Formula & Symmetry & Functional & ΔH_f [eV per atom] \\
\hline
VRh2Au2 & I4/mmm, no. 139 & r²SCAN & -0.2 \\
Ag6I5Cl & P3m1, no. 156 & r²SCAN+rVV10 & -0.3 \\
SrPdPtP & Imm2, no. 44 & r²SCAN & -0.9 \\
RbKCeCl6 & P-31c, no. 163 & r²SCAN+rVV10 & -2.3 \\
RbInO2 & R-3m, no. 166 & r²SCAN & -1.7 \\
LaIrIn2Te & P4/mmm, no. 123 & r²SCAN+rVV10 & -0.8 \\
LiPaSe3 & C2/c, no. 15 & r²SCAN+rVV10 & -1.5 \\
Tl3AgU2Se6 & C2/m, no. 12 & r²SCAN+rVV10 & -1.0 \\